First-principles data

At the r2SCAN meta-GGA level, Li₂MgPuS₄ in P2/m, #10 shows a magnetic moment of 0.00 μB per atom. According to r2SCAN meta-GGA, Cu₃Ag₁₇ in P1, #1 has a mean Bader charge (Cu) of 0.10 e and a mean Bader charge (Ag) of -0.02 e.